- Sn4Te3Se (Pm-3m): LDA (remark: doubtful: the cell and its end members may not have kept one structure) mixing energy relative to SnTe and SnSe in the Fm-3m structure 22.06 meV atom⁻¹